Calculated properties

Be (#194), [0001] tensile deformation with full transverse and shear relaxation; DFT (r2SCAN); length of the most stretched Be–Be bond at 0% tensile strain: 2.212 angstrom; length of the most stretched Be–Be bond at 1% tensile strain: 2.227 angstrom; length of the most stretched Be–Be bond at 2.5% tensile strain: 2.248 angstrom; length of the most stretched Be–Be bond at 5% tensile strain: 2.285 angstrom; length of the most stretched Be–Be bond at 7.5% tensile strain: 2.320 angstrom; length of the most stretched Be–Be bond at 10% tensile strain: 2.355 angstrom